Calculated properties

According to r2SCAN+D3(BJ), the V$_{O}^{×}$ defect in strontium gallium tantalum oxide Sr$_2$GaTaO$_6$ (#225) (40-atom simulation cell, with respect to the elemental phases) has a formation energy of 5.96 eV.

According to MACE-MPA-0 (machine-learned potential), a neutral O interstitial in NaLuPd6O8 (Pm-3) (32-atom cell, from the pure elements) has a formation energy of 2.03 eV.

At the r2SCAN+D3(BJ)-ATM level, the O$_{i}^{×}$ defect in Ca$_2$RhPt$_3$ intermetallic (#166) (24-atom simulation cell, with respect to the elemental phases) shows a formation energy of -0.77 eV.

At the MACE-MPA-0 (machine-learned potential) level, the As$_{In}^{×}$ defect (next to 2 As and 2 Sb) in In$_2$Al$_5$AsSb$_6$ (#44) (28-atom simulation cell, with respect to the elemental phases) shows a formation energy of 1.12 eV.

At the HSE06 hybrid DFT level, the Ru$_{Cu}^{×}$ defect in Ru$_2$NiCu intermetallic (#123) (36-atom simulation cell, with respect to the elemental phases) (remark: doubtful: it includes the strain energy of another functional's geometry) shows a formation energy of -0.04 eV.

At the DFT-LDA level, the Al$_{In}^{×}$ defect in scandium indium aluminum nitride Sc$_3$In$_2$AlN$_6$ (#164) (36-atom simulation cell, with respect to the elemental phases) (remark: doubtful: it includes the strain energy of another functional's geometry) shows a formation energy of -2.41 eV.

According to rev-vdW-DF2, the Xe$_{i}^{×}$ defect in WMo$_3$Se$_6$Te$_2$ (#187) (36-atom simulation cell, with respect to the elemental phases) (remark: doubtful: it includes the strain energy of another functional's geometry) has a formation energy of 2.88 eV.

At the optB88-vdW level, a neutral W vacancy (next to 6 Se) in Ta2W2SSe7 (P3m1) (48-atom cell, from the pure elements) (remark: doubtful: it includes the strain energy of another functional's geometry) shows a formation energy of 4.39 eV.

According to DFT-LDA, a neutral In vacancy (site 4 of 4) in In4Al2P3As3 (Pmm2) (24-atom cell, from the pure elements) (remark: doubtful: it includes the strain energy of another functional's geometry) has a formation energy of 2.96 eV.

At the HSE06 hybrid DFT level, the V$_{Cu}^{×}$ defect (next to 6 Cu, 5 La and 1 Zn) in La$_3$Cu$_8$Zn intermetallic (#156) (36-atom simulation cell, with respect to the elemental phases) (remark: doubtful: it includes the strain energy of another functional's geometry) shows a formation energy of 0.79 eV.

At the GGA-PBEsol level, a neutral H interstitial in FeBiO4 (Cmmm) (24-atom cell, from the pure elements) (remark: doubtful) shows a formation energy of -1.37 eV.

At the SevenNet-0 (machine-learned potential) level, the N$_{i}^{×}$ defect in RhPd$_4$ intermetallic (#166) (35-atom supercell, Pd-rich conditions) shows a formation energy of 0.75 eV.

At the HSE06 hybrid DFT level, the Mo$_{Hf}^{×}$ defect in hafnium titanium molybdenum silicide HfTiMoSi$_6$ (#3) (36-atom simulation cell, with respect to the elemental phases) (remark: doubtful: it includes the strain energy of another functional's geometry) shows a formation energy of -0.02 eV.

According to PET-OMat-S (machine-learned potential), a neutral H interstitial in K2Na2SSe (P4mm) (24-atom cell, from the pure elements) has a formation energy of 1.54 eV.

According to PET-MAD-S 1.6 (machine-learned potential), the Pd$_{Pt}^{×}$ defect (site 4 of 4) in platinum palladium antimonide Pt$_9$Pd$_2$Sb (#123) (24-atom simulation cell, with respect to the elemental phases) has a formation energy of -0.26 eV.

According to SevenNet-0 (machine-learned potential), the V$_{Sc}^{×}$ defect in Sc$_2$IrCo intermetallic (#123) (32-atom simulation cell, with respect to the elemental phases) has a formation energy of 3.58 eV.